Computed values

Formula  Space group  Case  Functional  Remark  Result
aqueous conversion of [Ce(H2PO4)2(H2O)6]⁺ (square antiprismatic, doublet, ligand bound by 2 phosphoryl O, protonated at phosphoryl O ×4) to [Ce(H2PO4)2(H2O)5]⁺ (capped trigonal prismatic, doublet, ligand bound by 2 phosphoryl O, protonated at phosphoryl O ×4)  -  balanced by liquid water; ligand, in any protonation state: phosphate  PBE0-D3(BJ)/SMD//B3LYP-D4 with no outer waters  not checked against measurements  standard-state Gibbs free energy change (25 °C) 4.5 kJ mol⁻¹
wurtzite aluminum nitride  P63mc  pair made of S substituting for N and S substituting for N, global-minimum configuration found for each charge state  hybrid DFT (HSE06)  the pair may not be bound; not checked against measurements  Ω_rel for q = +1 with EF at the valence-band maximum 26.6 Å³; V_rel (q = +1, EF = CBM) 33.6 Å³; strain derivative of the defect formation energy, dE_f/dε, for biaxial tension in the (001) plane, q = +1, EF at the VBM -381 meV/%; strain derivative of the defect formation energy for uniaxial stress along [100] (tensile strain positive), charge state +1, EF at the VBM, minimum over defect orientations -136 meV/%; max ∂E_form/∂ε for [100] uniaxial stress, tension positive, maximum taken over orientations, charge state q = +1, εF = VBM -133 meV/%